Computed values

amorphous indium gallium oxide with an atomic In:Ga ratio of 1:1, O atom (bonded to 2 In and 2 Ga; 3.71 Å from the defect) at an O vacancy holding one H (charge +1; as H on metal; the missing O was bonded to 3 In and 1 Ga; nearest metals Ga at 1.9 Å, In at 2.3 Å, In at 2.6 Å, In at 2.7 Å and Ga at 3.6 Å)
functional: LAK on r2SCAN geometries
remark: such values missed their lab check; a learned potential made the glass
¹⁷O quadrupole coupling constant (C_Q): 2.19 MHz

zinc-blende CdTe [F-43m], Si on Cd's site, with the pure elements as reservoirs
functional: r2SCAN+rVV10 with HSE06 band edges
remark: not checked against measurements
midgap formation energy: 2.22 eV
defect charge state q (E_F at midgap): 2 e

6-atom Mn cluster on the bare, p(2×2)-reconstructed Si(100) surface with buckled dimers, most stable cluster geometry obtained, surface reaction not included
functional: DFT (PBEsol)
remark: the same calculation in r2SCAN+rVV10 missed its lab check; an atom lies within the surface; the program warned about an electronic state; the flat form isn't level
binding energy per atom relative to free atoms (positive = bound): 3.84 eV
E_3 + E_3 − E_N (adsorbed clusters, N the total number of atoms): 1.61 eV

In-Ga-Zn oxide (amorphous, 3:2:1 metal atomic ratio), O atom (bonded to 1 In and 2 Ga; to 2 In and 2 Ga without the defect; 2.87 Å from the defect) at an O vacancy with one H 6.8 Å away (charge +1; as H on metal; the missing O was bonded to 2 In, 1 Ga and 1 Zn; the metals nearest to the vacant site are Zn at 1.9 Å, In at 1.9 Å, Ga at 2.3 Å, In at 2.5 Å and In at 3.4 Å)
functional: DFT (r2SCAN)
remark: not checked against measurements; a learned potential made the glass; includes a lasting rearrangement of the glass; without the cell's charged background, about 0.2 eV higher per unit of positive charge; with the core hole its sign may differ
O 1s binding energy shift in the initial-state approximation, relative to the O mean in the pristine film: 0.25 eV
O 1s BE shift (initial state only, same atom, defective minus pristine): -0.45 eV

amorphous-phase SnO2, one Ar atom, static, min.-energy site, 1 cell, d(center–nearest atom) = 2.71 Å in pristine glass, min. contact d(Ar···O) = 2.81 Å
functional: r2SCAN+rVV10
remark: a learned potential made the glass
net atomic charge on Ar (Bader): -0.01 e
largest single-atom displacement of the glass network: 0.12 Å
strain energy of the glass network: 0.08 eV

gas-phase dissociation SiCl3(iPr-amd)⁻ → SiCl2(iPr-amd)⁻ (rearranged) + Cl, iPr-amd: N,N'-diisopropylacetamidinato
functional: ωB97M-V//ωB97X-D3(BJ)
remark: not checked against measurements
dissociation energy D_0: 2.76 eV

ordered Mg0.25Zn0.75Se [P-43m], substitutional copper on the zinc site (CuZn), chemically ordered alloy
functional: r2SCAN with HSE06 band edges
remark: this method missed its lab check on levels
ZPL position for electron capture by a center of charge 0: 1.65 eV
relaxation energy for electron capture in charge state 0: 0.22 eV
average phonon energy for electron capture in charge state 0: 25 meV
Huang–Rhys factor (lower bound) for electron capture in the 0 charge state: 8.8
classical ΔE_b for nonradiative electron capture at charge 0: 2.34 eV
emission FWHM at room temperature for electron capture in charge state 0: 0.26 eV

ligand-exchange reaction (cod)PtH(CH3) + SiH4 → (cod)PtH2 + SiH3CH3 in the gas phase, cod: 1,5-cyclooctadiene
functional: PBE0-D3(BJ)//ωB97X-D3(BJ)
remark: not checked against measurements
relative enthalpy ΔH of the singlet TS in step 1 of 2 at 298 K (separated reactants as zero): 34.5 kJ mol⁻¹

N on O's site in amorphous In-Ga-Zn oxide (In:Ga:Zn = 1:4:1), at an O site originally bonded to Ga at 1.85 Å, Ga at 1.91 Å, Ga at 2.01 Å, Fermi level at the conduction band minimum, against ½N2 and ½O2
functional: HSE06 (relaxed in HSE06)
remark: a learned potential made the glass; not checked against measurements, and a related check on crystals missed; one site in one model; includes a lasting rearrangement of the glass
formation energy in charge state -1: 3.16 eV

(-111)-oriented monoclinic HfO2 after surface hydroxylation (2.3 × 10¹⁴ terminal and 2.3 × 10¹⁴ bridging OH groups/cm²), Cl atom (in Cl2P; bonded to P, and to Hf of the surface) of reacted PCl3 (split into Cl2P (on Hf and O) and Cl (on Hf)), at a coverage of 0.76/nm²
functional: r2SCAN+rVV10
remark: other products may be lower
bond length d(Cl-P): 2.20 Å
adsorbate–substrate bond distance d(Cl–Hf): 2.82 Å
perpendicular height above the outermost heavy atom of the adsorbate-free substrate: 0.9 Å

gas-phase ligand exchange Ru(CH3)Cp(CO)2 + Al(CH3)3 → Ru(CH3)2(CO)2 + Al(CH3)2Cp
functional: ωB97X-D3(BJ)
ΔS_r(T = 298 K, P = 1 bar): 30.7 J/(mol K)
change in zero-point energy on reaction: -3.2 kJ mol⁻¹

zb-AlN:Mg,Ge with Mg on 4.17% and Ge on 4.17% of cation sites, fully relaxed, single Al44Mg2Ge2N48 SQS
functional: HSE06 on r2SCAN+rVV10 geometries
remark: not checked against measurements
ΔE relative to wurtzite: 60.3 meV per formula unit

isolated Ni adatom on Pt(111) under 3% biaxial compressive strain
functional: RPBE
remark: the same calculation in r2SCAN+rVV10 missed its lab check on metal adatoms
adatom binding energy relative to the free atom (negative = bound): -3.306 eV

AlAs [F-43m], recoiling Al atom, bonded to 4 As, 144-atom cell at 0 K, kicked about 3° off [-1-1-1], 68° from pointing at a bonded neighbour, on a line that passes 2.1 Å from the As atom 4.2 Å ahead, one trajectory after a recoil of 9.09 eV
functional: r2SCAN molecular dynamics
PKA displacement magnitude Δr(t = 4.11 fs): 0.33 Å
PKA displacement magnitude Δr(t = 5.53 fs): 0.44 Å
PKA displacement magnitude Δr(t = 8.45 fs): 0.66 Å
PKA displacement magnitude Δr(t = 11.46 fs): 0.89 Å
PKA displacement magnitude Δr(t = 16.17 fs): 1.22 Å
PKA displacement magnitude Δr(t = 24.56 fs): 1.78 Å

amorphous Ga-Zn oxide (Ga:Zn = 1:2), Zn atom (bonded to 3 O and 1 H; to 4 O without the defect; 1.69 Å from the defect) at an O vacancy holding two H (charge +2; as one H on metal and a hydroxyl; the missing O was bonded to 4 Zn; nearest metals Zn at 1.8 Å, Zn at 1.9 Å, Zn at 2.1 Å, Zn at 2.4 Å and Zn at 3.4 Å)
functional: LAK on r2SCAN geometries
remark: such values missed their lab check; a learned potential made the glass
⁶⁷Zn C_Q: 16.9 MHz

fluorinated α-Al2O3(0001) with 15.3×10¹⁴ F/cm², ligand transfer F* + SiBr4 → Br* + SiFBr3, which hands Br to a top Al atom (originally bonded to 3 O and 3 F), surface unit cell of 1.37 nm²
functional: r2SCAN+rVV10
Bader charge of the reacting Al at the TS: 2.60 e
Bader charge of the reacting F at the TS: -0.92 e
Bader charge of the reacting Si at the TS: 2.72 e
Bader charge of the reacting Br at the TS: -0.66 e

inward F diffusion at the ε-TaN(10-11) surface with N termination, 4.8 F/nm² adlayer (4/cell), weakest-bound atom, subsurface ≤ 2.15 Å deep → 2.15–4.3 Å deep, most stable site of each range, rest on the surface
functional: BEEF-vdW on rescaled rev-vdW-DF2 geometries
remark: not checked against measurements; metastable, as a structure with a displaced host atom lies lower; the saddle leads to a state with a displaced host atom; not the effective barrier, as the route passes a lower minimum that would trap the atom
transition-state energy relative to the initial state, excluding zero-point energy: 0.57 eV

amorphous indium gallium oxide with an atomic In:Ga ratio of 2:1, Ga atom (bonded to 4 O; 3.93 Å from the defect) at interstitial H (charge +1; as a hydroxyl; nearest metals In at 2.3 Å, In at 2.5 Å, In at 2.8 Å, In at 2.8 Å and In at 2.8 Å)
functional: HSE06 on r2SCAN geometries
remark: such values missed their lab check; a learned potential made the glass
⁷¹Ga quadrupole coupling constant (C_Q): 14.4 MHz

Si dangling bond (backed by two N and one O) with added O near the interface of Si4O5N2 on Si(001), 4.1 Å from interface 1 on the amorphous Si4O5N2 side
functional: DFT (r2SCAN)
remark: one site in one model; the site was built around H, so may be tight; a lower structure may be missing; the passivant also bonds to other atoms; its rebonding leaves an atom further out short of a bond; not checked against measurements
O binding energy at fixed charge state q = +1 (free-atom reference, positive = bound): 7.03 eV
O binding energy at fixed charge state q = 0 (free-atom reference, positive = bound): 6.63 eV
O binding energy at fixed charge state q = -1 (free-atom reference, positive = bound): 6.96 eV
binding energy E_b with respect to a free O atom (E_F at the Si VBM, E_b > 0 if bound): 6.63 eV
dissociation energy to release a free O atom with the Fermi level at midgap of Si (positive if bound): 6.63 eV
oxygen binding energy referenced to the free atom for a Fermi level at the silicon conduction band edge (positive when bound): 6.65 eV

third intermediate in the aqueous cleavage of the Si-N bond of Si(NH2)2(OH)-NHSiH3 (a cluster model of silicon nitride) by water, 1 further explicit water, in pure water, associative path; at this point: adduct
functional: ωB97M-V/SMD//B3LYP-D4
Wiberg bond order (WBO) of the silicon–nitrogen bond to the leaving group: 0.36
IAO charge on the central Si atom: 1.75 e
leaving N atom charge (IAO): -0.93 e

4H-carborundum [P63mc], phosphorus–vacancy defect pair (PSi–VC), on the hexagonal site of Si and the quasi-cubic site of C, magnetic moment 0 μB at charge +3 and 1 μB at charge +2, metastable configuration at charge +2
functional: hybrid DFT (HSE06)
remark: the pair isn't bound at some charges; such values missed their lab check
relaxation energy in charge state +3, from the equilibrium geometry of charge state +2: 0.51 eV
Huang-Rhys parameter for charge state +3, from the relaxed geometry of charge state +2: 14
effective phonon energy ħΩ in charge state +3, along the +3/+2 configuration coordinate: 32 meV
relaxation energy in charge state +2, from the equilibrium geometry of charge state +3: 0.53 eV
Huang-Rhys parameter for charge state +2, from the relaxed geometry of charge state +3: 14
effective phonon energy ħΩ in charge state +2, along the +3/+2 configuration coordinate: 34 meV

bare Ru(0001), band of the symmetric Ru-C stretch of CH3 bonded to three Ru (one mode per cell) at the reacting site before the step Me* + H* → CH4 (earlier: CH4 dissociates at a bond to H), 1.0 nm² cell
functional: rev-vdW-DF2
remark: such values missed their lab check in r2SCAN+rVV10
ω_harm: 379 cm⁻¹

C-type yttrium(III) oxide, yttrium monovacancy (VY), Y site surrounded by 6 O atoms averaging 2.28 Å away, m_tot(q = 0) = 1 μB, m_tot(q = -1) = 0 μB
functional: DD-r2SCAN
remark: one charge is never the lowest (negative U); such values missed their lab check
E_em for electron capture at q = 0 (vertical, if radiative): 2.43 eV
optical ionization energy (vertical) for electron detrapping from charge -1: 5.73 eV

zb-AlN:Mg,Mo with Mg on 37.5% and Mo on 12.5% of cation sites, fully relaxed, single Al24Mg18Mo6N48 SQS
functional: DFT (r2SCAN)
remark: not checked against measurements; an electronic state is unsure; a structure has almost no gap, so the k-mesh may be too coarse
ΔE relative to wurtzite: 5.3 meV per formula unit

the reaction SiHCl3* → SiHCl2* + Cl* on Ni/Si-terminated NiSi(111) precovered with 1.9 Me-amd per nm², 1.54 nm² cell, Me-amd: N,N'-dimethylacetamidinate
functional: harmonic transition-state theory on RPBE//rev-vdW-DF2
remark: the layer rearranges into a higher form than its reference, and a lower one may exist; the search may have missed a lower arrangement of the layer; the path may rise further; only an estimate, as no saddle converged
log10 of the backward rate constant in site⁻¹ s⁻¹ at 300 °C and unit coverages: -13.8
log10 of the reactive sticking probability at 300 °C, assuming no blocking by the layer: -15.3

hydrogen interstitial (H_i) in amorphous In-Sn oxide with In:Sn = 5:1, simulation cell of 155 atoms, sample ID 5, Fermi level at the conduction band bottom, energies vs. ½H2
functional: HISS
remark: a learned potential made the glass; the activation energy is too high, to judge by measurements on In-Ga-Zn oxides
E_form,min + E_mig (long-range), charge +1: 0.20 eV

germanium-I, bismuth–bismuth defect pair (BiGe–BiGe), most stable configuration of each charge state
functional: DFT (r2SCAN)
remark: the pair may not be bound
minimum eigenvalue of the elastic dipole tensor P(q = +2), electron chemical potential at the VBM (positive for a defect that expands the host): 15.3 eV
intermediate principal value of the elastic dipole tensor (positive = expansive) for charge state +2, Fermi level at the VBM: 17.1 eV
P_1 in the +2 charge state for E_F = E_v (elastic dipole principal values ordered P_1 ≥ P_2 ≥ P_3, positive for dilatation of the crystal): 17.1 eV

amorphous InGaZnO4 of low density (4.75 g/cm³), O atom (of those within 4 Å) whose 1s level changes most at an O vacancy (charge +2)
functional: LAK with a full core hole on r2SCAN geometries
remark: such values missed their lab check; a learned potential made the glass; some sites aren't minima in HSE06; some sites include a lasting rearrangement of the glass
dispersion (1 s.d.) of oxygen K-edge X-ray absorption centroids across 36 sites: 0.25 eV
E_centroid (O K-edge XAS, 528–548 eV, 1 eV broadening, calibrated to expt. ZnO peak, avg. of the 3 sites bonded to 2 Ga + 1 Zn): 538.44 eV
E_centroid (O K-edge XAS, 528–548 eV, 1 eV broadening, calibrated to expt. ZnO peak, avg. of the 5 sites bonded to 2 In + 1 Ga): 538.29 eV
E_centroid (O K-edge XAS, 528–548 eV, 1 eV broadening, calibrated to expt. ZnO peak, avg. of the 3 sites bonded to 3 In + 1 Zn): 538.06 eV
E_centroid (O K-edge XAS, 528–548 eV, 1 eV broadening, calibrated to expt. ZnO peak, avg. of the 6 sites bonded to 1 In + 2 Ga): 538.51 eV
O K-edge XAS centroid (528–548 eV, 1 eV broadening, calibrated to the measured ZnO peak, averaged over the 5 O sites bonded to 1 In, 1 Ga and 1 Zn): 538.47 eV

gaseous Al(NMe2), name: (dimethylamido)aluminium
functional: G0W0@ωB97X-D3(BJ)//ωB97X-D3(BJ)
binding energy of occupied level 1 counted down from the HOMO, degenerate levels counted once: 8.4 eV

OsSi [Pm-3m], free-standing 1.46 nm thick (110) film, 7 atomic layers
functional: PBEsol on rescaled r2SCAN geometries
remark: this method missed its lab check on elements' work functions
work function: 5.14 eV

WSi2 (tungsten silicide) [I4/mmm], substitutional yttrium on the tungsten site (YW)
functional: optB86b-vdW on r2SCAN geometries
remark: not checked against measurements; may not be converged with the cell's size
solution energy of Y relative to bulk Y and bulk W: 2.34 eV

Al3 Ru2 [I4/mmm], C at a vacancy of Al near Al on Ru's site
functional: DFT (r2SCAN)
defect relaxation volume (245-site supercell): 1.2 Å^3
d_min(defect–Ru): 2.05 Å
Bader charge of the C defect atom: -1.09 e